First-principles data

We ran optB88-vdW on a neutral Pd interstitial in SrPd2SiAs (I4mm) (25-atom cell) and found that its mean density of states in a window of roughly ±0.4 eV centred on EF is 0.460 states/eV per atom.